compound & system & method & remark & quadrupole coupling C_Q of ⁷¹Ga [MHz] & field-gradient asymmetry η \\
\hline
amorphous-phase InGaZnO4 & Ga atom (bonded to 4 O; 3.37 Å from the defect) (the higher in coupling of 2 such) at interstitial H (charge -1; as a hydroxyl; nearest metals Ga at 2.5 Å, Ga at 2.5 Å, Zn at 2.6 Å, Zn at 3.0 Å and In at 3.3 Å) & DFT-r2SCAN & such values missed their lab check; a learned potential made the glass; it may ionize in a larger cell; metals trap two of the electrons, and in HSE06 such forms are almost never as stable as charge +1; includes a lasting rearrangement of the glass & 22.8 & 0.68 \\